Simulation summary

When Mn on Ga's site next to a vacancy of Ga in wurtzite GaN (P63mc) (charge 0, spin 5/2, about Cs symmetry, nucleus: Ga with 4 N at 1.92 to 1.95 Å, 5.54 Å from the atom with the most spin, mean of 2 alike) is calculated with r²SCAN on HSE06 geometries (remark: may be spin-contaminated; the isotropic part lacks core polarization; in a test radical the isotropic part was over 25% off the all-electron value), the A_iso(⁶⁹Ga) is -20.5 MHz and the b(⁶⁹Ga) (axial hf term, A∥ = a + 2b) is -0.13 MHz.
We ran TASK on N substituting for O close to the interface between amorphous Al₂O₃ and bixbyite In₂O₃(001) (2.5 Å into the bixbyite In2O3 from interface 1) (remark: one site in one model; a metastable level in HSE06; includes a wider rearrangement of the stack; the same calculation in HSE06 missed its lab check) and found that its +3/+2 thermodynamic transition level with respect to the VBM of bixbyite In₂O₃ is 0.70 eV and its +2/+1 thermodynamic transition level with respect to the VBM of bixbyite In₂O₃ is 0.92 eV.